Simulation summary

When the 8-formula-unit perovskite BaZrO3 cell containing 1 Sc and 1 Nb in place of Zr atoms (zero-stress geometry in C2/m, lowest-energy atomic arrangement found, axes chosen so that apc ≤ bpc ≤ cpc) is calculated with PBEsol on r2SCAN+rVV10 geometries (remark: not checked against measurements; its symmetry isn't settled), the ⟨Z*aa⟩ of Nb is 7.34 e, the avg. Nb Born effective charge (BEC, bb component) is 7.34 e, the avg. Nb Born effective charge (BEC, cc component) is 6.94 e, the ⟨Z*aa⟩ of Sc is 4.77 e, the avg. Sc Born effective charge (BEC, bb component) is 4.77 e and the avg. Sc Born effective charge (BEC, cc component) is 4.69 e.